Simulation summary

Crystal & System & Theory & Remark & Core-level C 1s binding energy (from the vacuum level of the adsorbate-free surface, calibrated to one measured line) [eV] \\
\hline
α-cristobalite SiO2(101) with 4.9 single silanols per nm² & C atom (in C8H13HfO; bonded to 3 C and Hf) of the adsorbed product of the step O-H* + Hf(MeCp)2Me(OMe) → O-Hf(MeCp)Me(OMe)* + MeCpH, coverage 0.61 per nm² & PBEsol ΔSCF on r²SCAN+rVV10 geometries & its lab check passed, but had no case like this; the product may have lower forms & 290.43 \\